Computed values

[r2SCANh] MnSc7V8O32 [P1]: volume per atom = 10.3 Å^3/atom
[r2SCAN+U+rVV10] CuC4H4O4·H2O [Pmn21] (remark: the magnetic order is undecided): largest atomic magnetic moment = 0.72 μB, volume magnetization μ_0M = 0.08 T, energy of the lowest non-ferromagnetic order relative to the ferromagnetic state = 0.0 meV per magnetic atom
[r2SCAN meta-GGA] Pd4AgAl [C2/m]: formation energy = -0.44 eV atom⁻¹
[r2SCAN+U] lithiophilite (LiMnPO4): free energy of adsorption ΔG_ads of OH = 1.04 eV, O₂ evolution overvoltage = 0.87 V, ΔG_O* − ΔG_OH* = 2.10 eV, absolute deviation of ΔG_O − ΔG_OH from 1.6 eV = 0.50 eV
[r2SCAN+rVV10] BaPt4Ge12 [Im-3]: compression modulus = 114 GPa
[r2SCAN meta-GGA] SrAg9Zn2 [I41/amd]: magnetization M = 0.00 μ_B/atom
[r2SCAN meta-GGA] MnAl3 [I4/mmm]: density = 3.94 g/cm3, energy relative to competing phases = 2 meV/atom, cohesive energy of the solid = 3.73 eV atom⁻¹, electronic density of states at the Fermi level N(E_F) = 0.39 per eV per atom [observed: MnAl3 (phase not stated): density = 3.896 g/cm³ (X-ray)]
[the study of doping limits (r2SCAN+rVV10, against HSE06's band edges)] K2BeGeTe4 [I-42m]: n-type dopability limit below the conduction-band minimum (CBM) = 0.17 eV, p-type dopability limit above the valence band edge = 0.39 eV